Simulation summary

| Crystal | Space group | Functional | Remark | Energy of mixing ΔE_mix (reference states: InGa2AlSb4 and InGa2AlAs4, both in space group Cm) [meV/atom] |
|---|---|---|---|---|
| InGa2AlSbAs3 | Cm | PBE+D3 | doubtful: it includes the strain energy of another functional's geometry | 18.34 |